DFT results

At the r²SCAN+D3(BJ)-ATM level, Mg2Cd2TeSe3 in Pm shows a mean electron mass of 0.16 electron masses.
At the mTASK level, Bi2SrS6 in P-31m shows a calculated smallest direct gap of 0.810 eV.